DFT results

r2SCAN+rVV10 gives F/Ru(0001) with 1.3 F atoms nm⁻² adsorbed on the originally clean surface (0.76 nm^2 surface supercell) (remark: from a provisional projection) an average F-Ru ICOHP for added F at an fcc hollow site bonded to 3 Ru of -1.36 eV and an average ICOBI(F–Ru) (added F at fcc site, bound to 3 Ru) of 0.16.